- orthorhombic SrCu2GeSe4 (Ama2, no. 40): HSE06 theoretical band gap 1.7 eV
- cubic Fr2TlInCl6 (Fm-3m, no. 225): r²SCAN+rVV10 electron density of states mass 0.98 m_e, effective density of conduction states at 300 K 2.4e+19 per cm³, distance to the next conduction band 2.69 eV, hole mass 0.73 m_e, hole density of states mass 2.4 m_e, effective density of valence states at 300 K 9.4e+19 per cm³